First-principles data

Formula; Symmetry; System; Method; Result
ZrNiCuSi2; I-4m2; (100) surface, 5.6 Å film; HISS+SOC; calculated energy gap 0.00 eV
AuTi4SiN2; P-6m2, No. 187; -; r2SCAN-L; density of states within about 0.4 eV of the Fermi energy 0.530 states/eV per atom